NH₃ on I-precovered Mo(110) (6.2 I/nm²), 1.12 nm² cell / rev-vdW-DF2 / shortest N–Mo bond length between adsorbate and surface 2.30 Å / d(N–H) in the adsorbate 1.03 Å